Q: What does GGA-PBEsol give for Hf$_{2}$TaC$_{3}$ in No. 12?
A: The DOS within ~0.4 eV of E$_{F}$ is 0.233 states/eV per atom and the energy difference ΔE with respect to the C2/m arrangement having 50% dissimilar-atom pairs is -2.235 meV per atom.

Task: estimate the rev-vdW-DF2 result for Ge$_{3}$Ta$_{5}$C$_{5}$Sn$_{3}$ in No. 156 (under 8 GPa).
Answer: DOS within ~0.4 eV of E$_{F}$ 0.516 states/eV per atom

Q: What does WC give for BiPd in No. 36?
A: The DOS within ~0.4 eV of E$_{F}$ is 0.442 states/eV per atom.

Task: estimate the GGA-PBEsol result for Sn$_{7}$Si$_{5}$ in No. 156 (under 1.5 GPa).
Answer: DOS within ~0.4 eV of E$_{F}$ 0.202 states/eV per atom

Task: estimate the rev-vdW-DF2 result for lead monoselenide in No. 221 (remark: doubtful).
Answer: DOS within ~0.4 eV of E$_{F}$ 0.380 states/eV per atom

Task: estimate the GGA-PBEsol result for CoPt3Ni2Cu6 in Pmm2 (+2.4% biaxial strain in the (100) plane, other dimensions held).
Answer: DOS within ~0.4 eV of E$_{F}$ 0.851 states/eV per atom, spin polarization near E$_{F}$ -22.34 %, maximum local spin moment 1.706 μ_B and direction-averaged in-plane stress σ$_{ip}$ (positive for tension) 9.618 GPa

Task: estimate the LDA result for Cu$_{6}$Sn$_{5}$ in No. 15 (+2% equibiaxial strain in (001), other strain components zero).
Answer: DOS within ~0.4 eV of E$_{F}$ 0.346 states/eV per atom

Q: What does GGA-PBE give for delta-molybdenum mononitride in No. 186 (+2% [0001] uniaxial strain)?
A: The DOS within ~0.4 eV of E$_{F}$ is 0.433 states/eV per atom and the longitudinal stress in uniaxial tension (+) or compression (−) is 11.78 GPa.